DFT results

DFT (r2SCAN) gives LuCo3P2 (space group Pmmn) a Lu 5d partial density of states at the Fermi level per eV per Lu atom of 0.47, a Lu 4f partial density of states at the Fermi level per eV per Lu atom of 0.005, a Co 3d partial density of states at the Fermi level per eV per Co atom of 0.54 and a P 3p partial density of states at the Fermi level per eV per P atom of 0.17. DFT (r2SCAN) predicts that HfMo2Ta6 (space group C2/m, no. 12) has a Hf 5d partial density of states at the Fermi level per eV per Hf atom of 0.70, a Ta 5d partial density of states at the Fermi level per eV per Ta atom of 0.87 and a Mo 4d partial density of states at the Fermi level per eV per Mo atom of 0.59. DFT (r2SCAN) predicts that Ir5NbTi2 (space group Pbam, no. 55) has a Ti 3d partial density of states at the Fermi level per eV per Ti atom of 0.46, a Nb 4d partial density of states at the Fermi level per eV per Nb atom of 0.75 and an Ir 5d partial density of states at the Fermi level per eV per Ir atom of 0.36. DFT (r2SCAN) gives Ga3Al (space group I4/mmm) a Ga 4s partial density of states at the Fermi level per eV per Ga atom of 0.11, a Ga 4p partial density of states at the Fermi level per eV per Ga atom of 0.23 and an Al 3p partial density of states at the Fermi level per eV per Al atom of 0.21. DFT (r2SCAN) gives ScTaFe4 (space group F-43m) a Sc 3d partial density of states at the Fermi level per eV per Sc atom of 0.41, a Ta 5d partial density of states at the Fermi level per eV per Ta atom of 0.66 and a Fe 3d partial density of states at the Fermi level per eV per Fe atom of 0.43. DFT (r2SCAN) predicts that InPd8Zn2 (space group Immm, no. 71) has a Pd 4d partial density of states at the Fermi level per eV per Pd atom of 0.39, a Zn 3d partial density of states at the Fermi level per eV per Zn atom of 0.008, an In 5s partial density of states at the Fermi level per eV per In atom of 0.087 and an In 5p partial density of states at the Fermi level per eV per In atom of 0.30. DFT (r2SCAN) gives GaLaPd2 (space group Pnma, no. 62) a La 5d partial density of states at the Fermi level per eV per La atom of 0.53, a La 4f partial density of states at the Fermi level per eV per La atom of 0.073, a Pd 4d partial density of states at the Fermi level per eV per Pd atom of 0.17, a Ga 4s partial density of states at the Fermi level per eV per Ga atom of 0.050 and a Ga 4p partial density of states at the Fermi level per eV per Ga atom of 0.62. DFT (r2SCAN) predicts that Ge3V5 (space group I4/mcm, no. 140) has a V 3d partial density of states at the Fermi level per eV per V atom of 0.49, a Ge 4s partial density of states at the Fermi level per eV per Ge atom of 0.004 and a Ge 4p partial density of states at the Fermi level per eV per Ge atom of 0.044. DFT (r2SCAN) predicts that Cu4PdSb (space group F-43m, no. 216) has a Pd 4d partial density of states at the Fermi level per eV per Pd atom of 0.36, a Cu 3d partial density of states at the Fermi level per eV per Cu atom of 0.12, a Sb 5s partial density of states at the Fermi level per eV per Sb atom of 0.084 and a Sb 5p partial density of states at the Fermi level per eV per Sb atom of 0.57. DFT (r2SCAN) gives Mn3RuTa2 (space group P63/mmc, no. 194) a Ta 5d partial density of states at the Fermi level per eV per Ta atom of 0.85, a Mn 3d partial density of states at the Fermi level per eV per Mn atom of 0.58 and a Ru 4d partial density of states at the Fermi level per eV per Ru atom of 0.54. DFT (r2SCAN) gives C3Nb2Sb3Ti4 (space group C2/c, no. 15) a Ti 3d partial density of states at the Fermi level per eV per Ti atom of 0.86, a Nb 4d partial density of states at the Fermi level per eV per Nb atom of 0.60, a C 2p partial density of states at the Fermi level per eV per C atom of 0.084, a Sb 5s partial density of states at the Fermi level per eV per Sb atom of 0.023 and a Sb 5p partial density of states at the Fermi level per eV per Sb atom of 0.35. DFT (r2SCAN) predicts that Ca3InMg2Pt3 (space group Amm2, no. 38) has a Ca 3d partial density of states at the Fermi level per eV per Ca atom of 0.28, a Pt 5d partial density of states at the Fermi level per eV per Pt atom of 0.15, an In 5s partial density of states at the Fermi level per eV per In atom of 0.069 and an In 5p partial density of states at the Fermi level per eV per In atom of 0.74.